DFT results

Compound; Symmetry; System; Method; Average volume per atom [Å3/atom]
Mn2SnMoO7; Cm; +1% biaxial strain in the (001) plane; LDA; 13
cesium selenide (Cs₂Se); P6₃/mmc; under an applied pressure of 0.5 GPa; PET-OMAD-S (machine-learned potential); 38